A (110)-oriented surface of TiO₂(B) in C2/m (3.6 Å film) was studied in DFT-PBEsol, where its surface energy σ equals 0.59 J/m^2. In the lab, TiO2 (rutile, P42/mnm) shows a mean surface energy of 2.2 J/m² (surface enthalpy).
A (110)-oriented surface of NbNiSi in F4̄3m (7.9 Å film) was studied in DFT-r2SCAN (remark: doubtful: it includes the strain energy of another functional's geometry), where its surface energy σ equals 1.88 J/m^2.